First-principles data

1. Sn2Na3ClF6 (space group R-3c): r2SCAN meta-GGA conduction-band effective mass parallel to the ab plane 0.45 m0
2. Sr2SiO4 (space group Fddd): r2SCAN meta-GGA electron effective mass along [010] 0.41 m0, electron effective mass along [100] 0.43 m0, electron mass parallel to the c-axis 0.50 m0
3. AlSe (space group R-3m): r2SCAN+rVV10 conduction-band effective mass parallel to the ab plane 0.51 m0, electron mass parallel to the c-axis 0.37 m0
4. OsAgCsCl6 (space group C2): r2SCAN+rVV10 m_e* (⊥ bc) 32 m0
5. ScRbSiO4 (space group P2_1/m): r2SCAN meta-GGA electron effective mass along [010] 1.5 m0, electron effective mass m_e* at 2° from c 1.9 m0, m_e* (2° from a*) 14 m0
6. C17H14N2O4 (space group P-1): r2SCAN+rVV10 electron mass 15° off the ab-plane normal 4.7 m0, effective mass of electrons at an angle of 8° to the crystallographic b axis 18 m0
7. RhNaCl4 (space group C2/c): r2SCAN+rVV10 m_e* at 3° from a 2.1 m0, electron mass 3° off the ab-plane normal 9.6 m0, electron effective mass along [010] 12 m0
8. Nb2CaSr3O9 (space group P2_1/c): r2SCAN meta-GGA electron effective mass along [010] 0.93 m0, electron mass 15° off the [101] direction 1.3 m0, electron mass 5° off the [10−1] direction 1.8 m0
9. HfMgY2O6 (space group P2_1/c): r2SCAN meta-GGA m_e* (12° from a*) 0.96 m0, electron effective mass along [010] 1.2 m0, electron effective mass m_e* at 12° from c 2.0 m0
10. Rb2CaThSe4 (space group P2/m): r2SCAN+rVV10 electron effective mass along [010] 0.51 m0, effective electron mass m*_e (∥ [101]) 0.64 m0, electron mass 6° off the [10−1] direction 3.5 m0
11. Sn2SeS (space group Pmc2_1): r2SCAN+rVV10 electron effective mass along [100] 0.19 m0, electron effective mass along [010] 0.22 m0, electron mass parallel to the c-axis 0.58 m0
12. Mo2PuAgO8 (space group I-4): r2SCAN meta-GGA conduction-band effective mass parallel to the ab plane 5.2 m0, electron mass parallel to the c-axis 17 m0